{"compound": "HfZr2NbO8", "space_group": "I-42m", "method": "PET-OMat-S (machine-learned potential)", "lowest optical phonon at the zone centre (negative if imaginary) [cm⁻¹]": 39.74}